Calculations on the reaction [C4H9S]* + HfCl4 → Cl* + [C4H9S]HfCl3 at a full inhibitor layer of butanethiol (bound by BuSH + NH2* → C4H9S* + NH3; 3.8 per nm²), less one molecule per cell, on aminated m-HfO2(001) (3.8 μ-NH2 and 3.8 μ-OH per nm²) (1.06 nm² cell) with r²SCAN+rVV10 (remark: not checked against measurements; in the adsorbed product the ligand only bridges to the surface; the slab has a lower form) yield a reaction energy (from the separated reactants to the adsorbed products) of -1.31 eV.